r2SCAN run on MnAl3 (No. 221), (221)-oriented surface finished: surface formation energy = 1.13 J m⁻²
r2SCAN run on NdZnSbO (No. 129), (101)-oriented surface finished: surface formation energy = 0.74 J m⁻²
r2SCAN run on α-silicon nitride, (11-20)-oriented surface (remark: may be polar) finished: surface formation energy = 2.71 J m⁻²; vs experiment: Si3N4 (phase not stated): mean surface energy 1.8 J/m² (clean powder)
r2SCAN+rVV10 run on Tl2B12H12 (Fm-3), (302) surface (remark: perhaps lowered by a distortion) finished: surface formation energy = 0.20 J m⁻²
PBEsol run on Nd2Rh3Al9 (No. 63), (001)-oriented surface finished: surface formation energy = 1.68 J m⁻²
r2SCAN run on PbBi2Nb2O9 (I4/mmm), (103) surface (remark: perhaps lowered by a distortion) finished: surface formation energy = 0.76 J m⁻²
r2SCAN run on Zr2Ni6Cu (C2/m), (20-1) surface, no spin finished: surface formation energy = 2.21 J m⁻²
r2SCAN run on BaPbHf2O6 (No. 44), (130)-oriented surface finished: surface formation energy = 1.23 J m⁻²
r2SCAN run on ZnNiSi2O6 (C2/c), (110) surface finished: surface formation energy = 1.04 J m⁻²
r2SCAN+rVV10 run on In2SnS (I-42d), (211) surface finished: surface formation energy = 0.60 J m⁻²
r2SCAN run on Sc6MgIr5 (No. 71), (100)-oriented surface finished: surface formation energy = 1.73 J m⁻²
r2SCAN+rVV10 run on Mg3Se2S (No. 9), (33-1)-oriented surface finished: surface formation energy = 0.68 J m⁻²
r2SCAN run on ThGeO4 (I41/a), (110) surface finished: surface formation energy = 1.25 J m⁻²
r2SCAN run on YRh3 (P63/mmc), (11-23) surface finished: surface formation energy = 2.09 J m⁻²
r2SCAN run on Fe3Ge (No. 221), (111)-oriented surface finished: surface formation energy = 1.79 J m⁻²
r2SCAN run on NbW4 (No. 12), (40-1)-oriented surface finished: surface formation energy = 3.28 J m⁻²
r2SCAN run on Co3GaGe2 (No. 191), (11-21)-oriented surface finished: surface formation energy = 1.75 J m⁻²
r2SCAN run on PrPd4Sb2 (No. 136), (100)-oriented surface finished: surface formation energy = 1.12 J m⁻²
r2SCAN run on AcRh6Sn4 (P-6m2), (21-31) surface finished: surface formation energy = 1.48 J m⁻²
r2SCAN+rVV10 run on Mg2Cd3Se5 (No. 119), (100)-oriented surface finished: surface formation energy = 0.54 J m⁻²
r2SCAN+rVV10 run on indium(I) selenide (No. 164), (01-12)-oriented surface finished: surface formation energy = 0.40 J m⁻²
r2SCAN run on HgGe(PO4)2 (No. 12), (11-2)-oriented surface finished: surface formation energy = 0.74 J m⁻²
r2SCAN run on SrMg3SnN4 (No. 8), (30-2)-oriented surface (remark: may be polar) finished: surface formation energy = 1.31 J m⁻²
r2SCAN+rVV10 run on AgFeCl5 (No. 15), (11-1)-oriented surface finished: surface formation energy = 0.24 J m⁻²
r2SCAN+rVV10 run on In3AlCl6 (No. 36), (131)-oriented surface finished: surface formation energy = 0.15 J m⁻²
r2SCAN run on Er4PtCd (F-43m), (311) surface finished: surface formation energy = 1.24 J m⁻²
r2SCAN+rVV10 run on Mg3Si4O10(O2) (No. 9), (102)-oriented surface (remark: perhaps lowered by a distortion) finished: surface formation energy = 1.53 J m⁻²
r2SCAN+rVV10 run on P2Se5 (P21/c), (10-2) surface finished: surface formation energy = 0.18 J m⁻²
r2SCAN run on Sc2V3O8 (No. 5), (11-1)-oriented surface (remark: may be polar) finished: surface formation energy = 0.90 J m⁻²
r2SCAN run on AgCuHgSnTe4 (No. 82), (121)-oriented surface finished: surface formation energy = 0.33 J m⁻²
r2SCAN run on Fe5Pd7 (No. 12), (40-1)-oriented surface finished: surface formation energy = 1.65 J m⁻²
r2SCAN run on Sr3Ga2O6 (No. 139), (110)-oriented surface finished: surface formation energy = 1.05 J m⁻²